N12 predicts that TiTaW2 (space group F-43m) has a mean density of states in a window of roughly ±0.2 eV centred on EF of 1.167 states/eV per atom and a mean Fermi speed of 5.026 10⁵ m/s.